[r²SCAN] tetragonal NiRuScSi₂ (I4̄m2): near-Fermi-level density of states (DOS, window half-width ≈ 0.2 eV) = 0.435 states/eV per atom
[r²SCAN] Ti6RhNi5 (C2/m), (100) surface, 6.4 Å film: near-Fermi-level density of states (DOS, window half-width ≈ 0.2 eV) = 1.137 states/eV per atom